- trigonal NbWCo$_{4}$ in P$\bar{3}$m1: DFT (LDA) density of states within about 0.4 eV of the Fermi energy 1.517 states/eV per atom
- tetragonal PdAl$_{4}$Si in I4$_{1}$/amd: DFT (LDA) calculated VBM–CBM gap 0.00 eV